Computed values

When the chromium vanadium nitride CrV2N3 (R-3m, No. 166) (nonmagnetic calculation) is calculated with DFT-PBE, the mass density is 6.43 g/cm^3, the cohesive energy is 6.03 eV per atom and the DOS(EF) is 0.36 per eV per atom.
When the cesium potassium arsenide CsK2As7 (P-1, No. 2) is calculated with r2SCAN+rVV10, the mass density is 3.42 g/cm^3, the energy relative to the most stable decomposition products is 12 meV/atom and the cohesive energy is 2.84 eV per atom.
When the barium mercury oxide BaHgO2 (P6_3/mmc, No. 194) is calculated with DFT-r2SCAN, the mass density is 6.65 g/cm^3, the energy relative to the most stable decomposition products is 37 meV/atom and the cohesive energy is 3.77 eV per atom.
We ran DFT-r2SCAN on the lanthanum platinum boride LaPt4B (P6/mmm, No. 191) and found that its mass density is 15.39 g/cm^3, its cohesive energy is 6.36 eV per atom and its DOS(EF) is 0.28 per eV per atom.
When the rubidium rhenium fluoride Rb2ReF6 (P-3m1, No. 164) is calculated with DFT-r2SCAN, the mass density is 5.27 g/cm^3, the energy relative to the most stable decomposition products is -74 meV/atom and the cohesive energy is 4.37 eV per atom.
We ran DFT-r2SCAN on LuMnSi2 (I41/amd) and found that its mass density is 7.39 g/cm^3, its energy relative to the most stable decomposition products is 9 meV/atom, its cohesive energy is 4.81 eV per atom and its DOS(EF) is 0.27 per eV per atom.
When Er2YO4I (Cmcm, No. 63) is calculated with DFT-PBE, the mass density is 7.19 g/cm^3 and the energy relative to the most stable decomposition products is 31 meV/atom.
When the lanthanum manganese aluminum boride LaMn2Al2B (P4/mmm, No. 123) (nonmagnetic calculation) is calculated with DFT-PBE, the mass density is 5.52 g/cm^3, the cohesive energy is 4.49 eV per atom and the DOS(EF) is 0.95 per eV per atom.
We ran DFT-r2SCAN on cesium hexafluoroarsenate (CsAsF6) (R-3m, No. 166) and found that its mass density is 3.81 g/cm^3, its energy relative to the most stable decomposition products is -287 meV/atom and its cohesive energy is 3.77 eV per atom.
When Cu2BeZn (Fm-3m) is calculated with DFT-r2SCAN, the mass density is 7.51 g/cm^3, the energy relative to the most stable decomposition products is 69 meV/atom, the cohesive energy is 3.31 eV per atom and the DOS(EF) is 0.24 per eV per atom.
When the thallium silver copper telluride Tl2AgCuTe2 (P4/nmm, No. 129) is calculated with r2SCAN+rVV10, the mass density is 8.48 g/cm^3, the energy relative to the most stable decomposition products is 45 meV/atom and the cohesive energy is 3.02 eV per atom.
When La2SbI2 (P-3m1, No. 164) is calculated with r2SCAN+rVV10, the mass density is 5.52 g/cm^3, the energy relative to the most stable decomposition products is -31 meV/atom, the cohesive energy is 4.48 eV per atom and the DOS(EF) is 0.36 per eV per atom.
We ran r2SCAN+U on CsFeO2 (Pnma) and found that its mass density is 4.86 g/cm^3 and its energy relative to the most stable decomposition products is -108 meV/atom.
We ran DFT-r2SCAN on the silver cadmium fluoride AgCd2F6 (C2/m, No. 12) and found that its mass density is 6.22 g/cm^3, its energy relative to the most stable decomposition products is 17 meV/atom and its cohesive energy is 3.23 eV per atom.
When GeTe (Pm-3m) is calculated with r2SCAN+D4, the mass density is 6.74 g/cm^3 and the DOS(EF) is 0.67 per eV per atom. In the lab, GeTe (rhombohedral, R3m) shows a density of 6.19 g/cm³.
We ran DFT-r2SCAN on SrGe(PO4)2 (C2/m, No. 12) and found that its mass density is 3.97 g/cm^3, its energy relative to the most stable decomposition products is -23 meV/atom and its cohesive energy is 5.48 eV per atom.